1. Ag5Sn in R32: r²SCAN lowest q = 0 optical phonon frequency ν_opt (minus sign if imaginary) 64.86 cm⁻¹
2. KNa2POS3 in Cm: r²SCAN lowest q = 0 optical phonon frequency ν_opt (minus sign if imaginary) 80.02 cm⁻¹, ε_∞ (isotropic average) 3.207, long-wavelength index of refraction (isotropic average) 1.791
3. CaSnSb2O8 in Cmmm: MACE-MPA-0 (machine-learned potential) lowest q = 0 optical phonon frequency ν_opt (minus sign if imaginary) 99.67 cm⁻¹
4. cubic diamond (carbon), shear strain of +2.25% between the [001] and [110] directions: r²SCAN lowest q = 0 optical phonon frequency ν_opt (minus sign if imaginary) 1293 cm⁻¹, ε_∞ (isotropic average) 5.788, long-wavelength index of refraction (isotropic average) 2.406 [expt.: unstrained C (diamond, Fd-3m): electronic permittivity 5.7, refractive index 2.42 (at 514.5 nm)]
5. FeMnNb2 in Fm-3m: PBEsol lowest q = 0 optical phonon frequency ν_opt (minus sign if imaginary) 206.8 cm⁻¹
6. AlCZr6 in R-3: PBEsol lowest q = 0 optical phonon frequency ν_opt (minus sign if imaginary) 79.81 cm⁻¹
7. Nb7Cr in Cmmm: HSE06 lowest q = 0 optical phonon frequency ν_opt (minus sign if imaginary) 87.18 cm⁻¹
8. HfSiTi in P4/nmm, +1.6% axial strain in the [110] direction: r²SCAN lowest q = 0 optical phonon frequency ν_opt (minus sign if imaginary) 104.7 cm⁻¹
9. NiAs-type SnCu in P63/mmc, +2.4% biaxial strain in the (10-10) plane: HSE03 lowest q = 0 optical phonon frequency ν_opt (minus sign if imaginary) 94.91 cm⁻¹
10. YAlO3 in R-3c, +2.4% biaxial strain in the (0001) plane: PBEsol lowest q = 0 optical phonon frequency ν_opt (minus sign if imaginary) 58.11 cm⁻¹
11. F6GeHg in R-3: r²SCAN lowest q = 0 optical phonon frequency ν_opt (minus sign if imaginary) 100.5 cm⁻¹, ε_∞ (isotropic average) 2.480, long-wavelength index of refraction (isotropic average) 1.575
12. platinum ditelluride in P-3m1: vdW-DF-C09 lowest q = 0 optical phonon frequency ν_opt (minus sign if imaginary) 98.13 cm⁻¹
13. ordered BCl1.5I1.5 in Pm, under 4.5 GPa pressure: r²SCAN+D3(BJ) lowest q = 0 optical phonon frequency ν_opt (minus sign if imaginary) 44.96 cm⁻¹
14. tantalum hemicarbide in P-31m: HSE06 lowest q = 0 optical phonon frequency ν_opt (minus sign if imaginary) 119.6 cm⁻¹
15. Pb3SeSnTe3 in P4/mmm, under biaxial strain of +3% in the (001) plane: PBEsol lowest q = 0 optical phonon frequency ν_opt (minus sign if imaginary) -58.29 cm⁻¹
16. FH4N-III, shear strain of +4.5% between the [110] and [001] directions: LDA lowest q = 0 optical phonon frequency ν_opt (minus sign if imaginary) 263.2 cm⁻¹